## Ni2Pt6Ge (C2/m)
DFT (r2SCAN) results
saturation magnetisation μ_0M_s: 0.24 T
spin polarisation at the Fermi level: -30 %

## Sc6Cu2Sn (Immm)
DFT (r2SCAN) results
saturation magnetisation μ_0M_s: 0.020 T
spin polarisation at the Fermi level: -6 %

## AgMgCrCl6 (P-31c)
r2SCAN+U results
saturation magnetisation μ_0M_s: 0.17 T

## ordered Ni3In0.5Al0.5 (P4/mmm)
DFT (r2SCAN) results
saturation magnetisation μ_0M_s: 0.21 T
spin polarisation at the Fermi level: -60 %

## LiCu3MnSe4 (P-43m)
DFT (r2SCAN) results
saturation magnetisation μ_0M_s: 0.19 T
spin polarisation at the Fermi level: 97 %

## TiVPt6 (P4/mmm)
DFT (r2SCAN) results
saturation magnetisation μ_0M_s: 0.16 T
spin polarisation at the Fermi level: 46 %

## Y2AuAl3 (Cm)
DFT (r2SCAN) results
saturation magnetisation μ_0M_s: 0.048 T
spin polarisation at the Fermi level: 36 %

## ordered MnCo2Ga0.75Al0.25 (R-3m)
DFT (r2SCAN) results
saturation magnetisation μ_0M_s: 0.00 T
spin polarisation at the Fermi level: 5 %

## CoPt3 (P4/mmm)
DFT (r2SCAN) results
saturation magnetisation μ_0M_s: 0.62 T
spin polarisation at the Fermi level: -44 %
experimental value: CoPt3 (Pm-3m): saturation magnetisation 0.377 T

## Fe2HCl6 (P-1)
r2SCAN+U+rVV10 results
saturation magnetisation μ_0M_s: 0.054 T

## Ca2CrHfO6 (P21/c)
r2SCAN+U results
saturation magnetisation μ_0M_s: 0.20 T

## CuV2F12 (P-1)
r2SCAN+U+rVV10 results
saturation magnetisation μ_0M_s: 0.065 T

## Sc6GaBi2 (P-62m)
DFT (r2SCAN) results
saturation magnetisation μ_0M_s: 0.32 T
spin polarisation at the Fermi level: -61 %

## KPu2S6 (Immm)
DFT (r2SCAN) results
saturation magnetisation μ_0M_s: 0.47 T
spin polarisation at the Fermi level: 100 %

## CuRh2O4 (Fd-3m)
r2SCAN+U results
saturation magnetisation μ_0M_s: 0.15 T
spin polarisation at the Fermi level: -97 %

## TlIn2NpBr6 (R3)
r2SCAN+U results
saturation magnetisation μ_0M_s: 0.12 T